crystal & space group & case & method & result \\
\hline
D019 NbCo$_{3}$ & - & tungsten replacing niobium (W$_\text{Nb}$), substitution level 1/6 & PBE & substitution energy E$_{sub}$ 0.28 eV \\
tritin tetroxide & #135 & - & optB86b-vdW & m$_{e}$* 0.31 m0 \\
HfSnO$_{4}$ & #113 & - & r2SCAN & computed energy band gap 2.94 eV \\
SnCdTe2 & R-3m & (11-20) surface, 8.6 Å film & LDA & computed energy band gap 0.00 eV \\